Calculated properties

Crystal  System  Functional  Remark  Effective coordination number (ECN) of O  Mean interatomic distance from O to its bonded neighbors [Å]
monoclinic P21/c Hf0.5Zr0.5O2 doped with 6.25% Si on the cation sites  lattice-matched to the polar phase's (001) plane under 0% biaxial strain, own minimum-energy orientation, cation disorder from a single Hf15Zr15Si2O64 SQS  r2SCAN+rVV10  the monoclinic phase is strongly distorted  3.1  2.071
Y-doped polar orthorhombic Hf0.5Zr0.5O2 (Pca2₁) with Y on 6.25% of cation sites and charge-compensating vacancies on 1.56% of O sites  (111) film, +2% epitaxial strain, one Hf15Zr15Y2O63 SQS supercell  r2SCAN+rVV10  -  3.3  2.150